Simulation summary

## HfZrO4 in Pc, Ta on Hf's site next to Y on Hf's site, polar orthorhombic phase, Hf and Zr in alternate (001) planes, charge 0
DFT-r2SCAN results
remark: such values missed their lab check
initial-state O 1s binding-energy shift from the perfect crystal (one atom 4.0 Å from the defect's centre): -0.16 eV